Calculated properties

| Compound | Space group | System | Theory | Remark | Result |
|---|---|---|---|---|---|
| Os2Al3 | I4/mmm | interstitial O next to a vacancy of Al, vacancy on the 2a Al site | r2SCAN + defect scattering theory | not checked against measurements; only metastable, as the same atoms are lower as a pair | average residual resistivity per at.% over crystal directions, dilute limit 63.8 μΩ cm per at.%; dilute-limit defect resistivity per at.% for current along a 26.5 μΩ cm per at.%; specific residual resistivity along the c axis (dilute limit) 138 μΩ cm per at.% |
| zinc-blende Si0.5Ge0.5 | - | point defect S_Si, an ordered alloy, charge +1, spin 1/2, about Td symmetry, nucleus: Si with 4 Ge at 2.40 to 2.41 Å, 5.97 Å from the atom with the most spin, mean of 12 alike | HSE06 | the isotropic part lacks core polarization | ²⁹Si HFC Axx (principal value of smallest magnitude) -12.4 MHz; middle principal silicon-29 HFC value by magnitude -12.6 MHz; ²⁹Si HF tensor principal value Aii (largest in magnitude) -14.3 MHz |
| reaction Ru(CH2CHCHCH2)(PhEt)* → Ru(CH2CHCHCH)(PhEt)* + H* on Ru(10-15) precovered with 5.9 NH per nm² | - | 1.69 nm² cell, PhEt: ethylbenzene | harmonic transition-state theory on optB88-vdW//rev-vdW-DF2 | the same calculation in rev-vdW-DF2 missed its lab check on clean surfaces' barriers; the layer rearranges into a higher form than its reference, and a lower one may exist; the search may have missed a lower arrangement of the layer; may be too fast, as any rise to the separated fragments isn't counted | log10 of the rate constant of the forward reaction in s⁻¹ at 200 °C 4.9; log10 of the rate constant of the forward reaction in s⁻¹ at 300 °C 6.3; log10 of the rate constant of the forward reaction in s⁻¹ at 400 °C 7.3; log10 of the probability of reaction per impinging gas molecule at 300 °C, provided the layer does not block it 0.0 |
| reaction Ni(dmap)2* → Ni(dmap)* + dmap* on Ni/Si-terminated NiSi(111) precovered with 2.6 N(CH3)2 per nm² | - | 1.54 nm² cell, dmap: 1-dimethylamino-2-propoxide | harmonic transition-state theory on r2SCAN+rVV10//rev-vdW-DF2 | the same calculation in rev-vdW-DF2 missed its lab check on clean surfaces' barriers; the layer rearranges into a higher form than its reference, and a lower one may exist; may be too fast, as any rise to the separated fragments isn't counted | log10 of the rate constant of the forward reaction in s⁻¹ at 200 °C 9.5; log10 of the rate constant of the forward reaction in s⁻¹ at 300 °C 10.0; log10 of the rate constant of the forward reaction in s⁻¹ at 400 °C 10.4 |
| cubic La2O3 | #206 | point defect Nb_La, 24d site, 6-fold O coordination, mean distance 2.45 Å | DD-RSH-CAM | less sure for a partly filled d or f shell; r2SCAN misplaces the host's 4f levels; a charge may not be stable; the host's gap may be too wide | trap level Et − Ev (2+/+) 4.81 eV; trap depth Ec − Et (2+/+) 1.41 eV; trap level Et − Ev (+/0) 4.94 eV; trap depth Ec − Et (+/0) 1.28 eV |
| gaseous Fe(C17H23)2 (C17H23 has SMILES CC(C)(C)c1c[c-](C(C)(C)C)c2ccccc12) | - | from the crystal, s.g. P21/c, 4 f.u./primitive cell | r2SCAN on an unrelaxed geometry taken from a crystal | - | E(S = 1) − E(S = 0) 77 kJ mol⁻¹; E(S = 2) − E(S = 0) 143 kJ mol⁻¹ |
| WC | P-6m2 | Au migration by the vacancy mechanism, on C's site, paired with a vacancy of C | r2SCAN | not checked against measurements; an upper bound; activation energies built on it missed their lab check | barrier to migration parallel to the (001) plane 4.15 eV; upper limit on the migration energy for diffusion in all three dimensions 4.97 eV; E_saddle,max (solute hops) − E_min (solute–vacancy pair) 1.97 eV |
| gas-phase ligand-exchange reaction RuF5 + SiH2I2 → RuF4I + SiH2FI | - | - | PBE0-D3(BJ)//ωB97X-D3(BJ) | not checked against measurements | ΔHr(T = 298 K) -162.8 kJ mol⁻¹ |
| Si | - | C_Si-Te_Si associate, charge +1, spin 1/2, about C3v symmetry, nucleus: Si with 4 Si at 2.36 Å, 9.24 Å from the atom with the most spin, mean of 3 alike | HSE06 | sensitive to the k-mesh; the isotropic part lacks core polarization | ²⁹Si HFC Axx (principal value of smallest magnitude) -4.20 MHz; middle principal silicon-29 HFC value by magnitude -4.39 MHz; ²⁹Si HF tensor principal value Aii (largest in magnitude) -5.08 MHz |
| 6-atom Ni cluster on bare CoSi2(111), ending in a Si-Co-Si trilayer | - | minimum-energy configuration found, non-reacted with the surface | RPBE | the same calculation in r2SCAN+rVV10 missed its lab check; a larger cell may hold a lower, longer shape; rests on an intact structure that is metastable against reacting with the surface; the flat form isn't level | cluster binding energy per atom vs. separated adatoms on the surface (positive = bound) -0.67 eV; formation energy per atom with respect to bulk metal -0.22 eV; cohesive energy per atom of the adsorbed cluster, including its bonding to the surface, vs. free atoms (positive = bound) 4.35 eV; energy to split into supported clusters of 4 and 2 atoms -0.75 eV; energy to split into supported clusters of 3 and 3 atoms -0.87 eV |
| amorphous InGaZnO_x (In/Ga/Zn molar ratio 3/1/1) | - | random O atom, pristine structure | r2SCAN with half a core hole | such values missed their lab check; a learned potential made the glass | mean of 64 site-resolved O K-edge NEXAFS onsets (threshold of 0.25 Mb, spectra broadened by 1 eV and calibrated to the experimental peak of ZnO) 531.72 eV; photon energy at which the O K-edge absorption cross-section rises to 0.25 Mb (lowest of 64 sites, 1 eV broadening, calibrated on the experimental ZnO peak) 530.55 eV; maximum O K-edge absorption onset over 64 sites (cross-section threshold 0.25 Mb, 1 eV broadening, calibrated to the measured ZnO peak) 533.06 eV; site-to-site variation in the oxygen K-edge onset (1σ, 64 sites) 0.46 eV; average O K-edge NEXAFS onset energy (15 sites each bonded to 2 In and 1 Ga, 0.25 Mb cross-section criterion, 1 eV broadening, aligned using the experimental ZnO peak) 531.83 eV; site-averaged O K-edge XANES onset energy (7 sites with 2 In, 1 Ga, and 1 Zn nearest neighbors, 0.25 Mb cross-section criterion, 1 eV broadening, energy scale aligned with the measured ZnO peak) 531.98 eV |
| baddeleyite-type HfO2 | - | Al_Hf-Al_Hf associate, net magnetization 1 μB (q = +1), 0 μB (q = 0) | HISS | the same atoms are lower as another defect | mass-weighted atomic displacement between the relaxed +1 and 0 charge states 3.66 amu^½ Å; maximum atomic displacement between charge states +1 and 0 0.14 Å |
| reaction Mo(C6H6)2* → Mo(cyclo[CCHCHCHCHCH])(C6H6)* + H* on Mo(321) precovered with 10.8 H per nm² | - | slab area 1.67 × 10⁻¹⁴ cm² per cell | r2SCAN+rVV10//rev-vdW-DF2 | the same calculation in rev-vdW-DF2 missed its lab check on clean surfaces' barriers; the clean surface was searched harder than the layer; it binds differently on the clean surface | transition-state destabilization relative to the clean surface, both energies referenced to the gas (positive = less stable) 2.41 eV |
| hydroxylated wurtzite ZnO(0001), with 5.6 bridging OH per nm² | - | C atom (in C8H21N2Sn; bonded to 3 H and C; one of 3 alike) of the adsorbed product of the step O-H* + Sn(tBu)(NMe2)3 → O-Sn(tBu)(NMe2)2* + HNMe2, coverage 0.92 per nm² | r2SCAN on r2SCAN+rVV10 geometries | the slab has an unscreened polarization field; the product may have lower forms | initial-state Bader charge of C (no core hole) -0.01 e; Bader charge on core-ionised C, counting the hole's positive charge -1.12 e; increase in the adsorbate's Bader electron population with the core hole (an overestimate of the charge transfer) 0.19 |
| Ge | - | N_Ge-O_i associate, net magnetization 1 μB (q = 0), 0 μB (q = -1) | DD-r2SCAN | from an extrapolated curve; such barriers missed their lab check, and real ones can be far lower | ΔEb for e⁻ capture (Marcus), initial charge state 0 0.00 eV; Eb,p (classical, CC diagram, q = -1 before capture) 0.00 eV; Marcus barrier height for hole trapping at the defect with charge -1 0.00 eV |
| tetragonal HfSiO4 | #141 | F_O-Ti_Hf associate, charge -1, spin 1, about Cs symmetry, nucleus: F with 1 Si at 1.65 Å and 1 Hf at 2.24 Å, part of the defect, 2.75 Å from the atom with the most spin | PBEsol on HSE06 geometries | in a test radical the isotropic part was over 25% off the all-electron value | a_iso(¹⁹F) 235 MHz; ¹⁹F dipolar hyperfine coupling T (A∥ = A_iso + 2T) 9.48 MHz |
| bixbyite In2O3 | #206 | point defect Pt_In, In site of S6 symmetry, charge state +2, 1 unpaired electrons, carrier scattering excluded, 1×10^20 cm^-3 defects | HSE06 (partly with r2SCAN force constants) + T-matrix and Boltzmann transport | the same calculation in r2SCAN missed its lab check on dopants that give free carriers; leaves out scattering by the defect's spin or reorientation | κL (300 K, defect mass perturbation only) 11.9 W/m·K |
| a-GaZnO (Ga:Zn = 5:1) | - | O atom (bonded to 2 Ga and 1 Zn; 3.85 Å from the defect) at two interstitial H from a split H2 (charge 0; as one H on metal and a hydroxyl; the metals nearest to either H are Ga at 1.6 Å, Ga at 2.4 Å, Ga at 2.5 Å, Zn at 2.8 Å and Ga at 3.0 Å) | r2SCAN | such values missed their lab check; a learned potential made the glass | nuclear quadrupole coupling constant C_Q of ¹⁷O 5.59 MHz; EFG asymmetry parameter η 0.40 |
| gaseous iPrCp | - | name: isopropylcyclopentadienyl radical | binary-encounter-Bethe (BEB) theory on G0W0 levels//ωB97X-D3(BJ) | not checked against measurements | electron-impact total ionization cross section (TICS) at 70 eV 20.8 Å²; electron-impact total ionization cross section (TICS) at 100 eV 20.1 Å²; electron-impact total ionization cross section (TICS) at 200 eV 15.7 Å²; electron-impact total ionization cross section (TICS) at 500 eV 9.14 Å²; electron-impact total ionization cross section (TICS) at 1000 eV 5.52 Å² |
| amorphous InGaZnO_x (In/Ga/Zn molar ratio 5/1/6) | - | O atom (bonded to 3 In and 1 Zn; 3.25 Å from the defect) at an O vacancy with one H 2.7 Å away (charge -1; as H on metal; the missing O was bonded to 2 In and 2 Zn; the metals nearest to the vacant site are In at 1.7 Å, Zn at 1.9 Å, In at 2.0 Å, Zn at 2.7 Å and Ga at 3.6 Å) | r2SCAN | such values missed their lab check; a learned potential made the glass; it may ionize in a larger cell; metals trap two of the electrons, and in HSE06 such forms are almost never as stable as charge +1 | nuclear quadrupole coupling constant C_Q of ¹⁷O -1.58 MHz; EFG asymmetry parameter η 0.29 |
| amorphous InGaZnO_x (In/Ga/Zn molar ratio 5/1/3) | - | O vacancy holding two H (charge +2) | r2SCAN | not checked against measurements; a learned potential made the glass; with the core hole its sign may differ; some sites include a lasting rearrangement of the glass | 1σ of ΔEB(O 1s, initial state) over 6 sites, each averaged over O within 4 Å of the defect except hydroxyl O, referenced to those atoms without the defect 0.06 eV |
| amorphous InGaZnO_x (In/Ga/Zn molar ratio 3/2/1) | - | In atom (bonded to 5 O at 2.08 to 2.37 Å), quenched structure 7, no defects | r2SCAN with semicore states | such values missed their lab check, which had only other elements; a learned potential made the glass | ¹¹⁵In NQCC (C_Q) 309 MHz |
| monoclinic ordered Sc0.125Al0.875N | #8 | point defect Ir_Sc, atomically ordered alloy | r2SCAN | the spin is unsure | Ir site-projected magnetic moment inside the PAW augmentation sphere, defect charge -2 1.14 μ_B; Ir site-projected magnetic moment inside the PAW augmentation sphere, defect charge -3 0.53 μ_B |
| gaseous Se(vinyl) | - | name: vinylselenium | binary-encounter-Bethe (BEB) theory on G0W0 levels//ωB97X-D3(BJ) | not checked against measurements | electron energy at which the ionization cross section peaks 62 eV |